Q: What does PET-MAD-S 1.6 (machine-learned potential) give for Ta2NbV2C5 (No. 8)?
A: The shear modulus (VRH average) is 147.0 GPa, the E_Hill is 360.2 GPa, the νH is 0.225, the longitudinal wave velocity of the polycrystalline aggregate is 6.474 km/s, the vt (polycrystal) is 3.856 km/s and the Debye temperature from elastic constants is 583.0 K.

Task: estimate the rev-vdW-DF2 result for H2CoO2 (No. 164) (-1.5% (0001) biaxial strain).
Answer: spin polarization ratio near the Fermi energy -99.88 %, largest atomic spin magnetic moment 2.608 μ_B, strain-induced change in total energy 1.530 meV atom⁻¹ and mean biaxial stress (tension positive) -2.499 GPa